Computed values

We ran PBEsol on HSE06 geometries on the niobium–strontium complex (Nb_Zr–Sr_Zr) in monoclinic zirconium dioxide (space group P2₁/c, No. 14) (charge 0, spin 1/2, about C1 symmetry, nucleus: Zr with 7 O at 2.04 to 2.32 Å, 3.91 Å from the atom with the most spin) (remark: this charge is never the stable one; the sign means little, as η is near 1) and found that its quadrupolar coupling constant of ⁹¹Zr is 23.7 MHz. We ran PBEsol on HSE06 geometries on W on Hf's site next to Y on Hf's site in HfZrO4 (space group Pc) (polar orthorhombic phase, Hf and Zr in alternate (001) planes, charge 0, spin 1/2, about C1 symmetry, nucleus: Zr with 7 O at 2.03 to 2.27 Å, 3.49 Å from the atom with the most spin) (remark: not checked against measurements) and found that its quadrupolar coupling constant of ⁹¹Zr is 23.3 MHz. When the lanthanum–lanthanum complex (La_Zr–La_Zr) in zircon-type ZrSiO₄ (charge +2, spin 2, about C2 symmetry, nucleus: Zr with 8 O at 2.05 to 2.30 Å, 2.11 Å from the atom with the most spin, mean of 2 alike) is calculated with HSE06 (remark: the defect's images may have set the spin's place), the quadrupolar coupling constant of ⁹¹Zr is 20.2 MHz, the nuclear quadrupole coupling asymmetry η is 0.77, the atomic spin population (Voronoi partitioning) is -0.016 electrons, the Ns↑ − Ns↓ in the atom's PAW sphere is -0.003 electrons, the Np↑ − Np↓ in the atom's PAW sphere is -0.001 electrons and the Nd↑ − Nd↓ in the atom's PAW sphere is -0.012 electrons. We ran DD-PBE0 on HSE06 geometries on the zirconium–hydrogen complex (Zr_Al–Hᵢ) in alpha-aluminum oxide (charge -2, spin 1, about C3 symmetry, nucleus: Zr with 1 H at 1.78 Å and 6 O at 2.15 to 2.26 Å, part of the defect and with the most spin) (remark: not checked against measurements) and found that its quadrupolar coupling constant of ⁹¹Zr is 6.72 MHz.